formula & symmetry & method & formation enthalpy [eV per atom] \\
\hline
La3Ni2Rh7 & R-3m & r2SCAN meta-GGA & -0.5 \\
CsYGeS4 & P21/m & r2SCAN+rVV10 & -1.5 \\
K4Tl3AuO8 & C2/m & r2SCAN meta-GGA & -1.1 \\
Hf5Si3N & P63/mcm & r2SCAN meta-GGA & -1.1 \\
Zr3FeAl3Sn2 & P-62m & r2SCAN meta-GGA & -0.4 \\
CsPmGeBr6 & P312 & r2SCAN+rVV10 & -1.6 \\
Zr2Ni6Si & C2/m & r2SCAN meta-GGA & -0.6 \\
C4H5CdN2O4P & P2_1/c & r2SCAN+rVV10 & -0.7 \\
Sr3CuTa2O9 & C2/m & r2SCAN meta-GGA & -3.0 \\
C7H7N3OS & P-1 & r2SCAN+rVV10 & -0.1 \\
MoPd9Zn2 & P4/mmm & r2SCAN meta-GGA & -0.3 \\
Pd4Pt3Ag & C2/m & r2SCAN meta-GGA & 0.0 \\